Simulation summary

When a 2D sheet of Mo2Se6Ta (space group #8) (1 monolayer) is calculated with HSE06+D3(BJ), the theoretical VBM–CBM gap is 0.0 eV.

When fluorite-type americium dioxide is calculated with r2SCAN meta-GGA (remark: doubtful), the density of states N(E) averaged over approximately EF ± 0.4 eV is 0.689 states/eV per atom and the spin polarisation of the electronic states near the Fermi level is 100 %.

When a neutral vacancy on the Sr sublattice (VSr) in Ag2S2Sr (space group #141) (30-site supercell) is calculated with DD-r²SCANH (remark: doubtful: the k-mesh, or the interpolation on it, may be too coarse), the theoretical occupied-unoccupied gap is 0.408 eV.

We ran r²SCAN+SOC on substitutional Ta on the Nb site (TaNb) in NbSiY (space group #129) (1 in every 8 substituted) and found that its density of states N(E) averaged over approximately EF ± 0.4 eV is 0.749 states/eV per atom.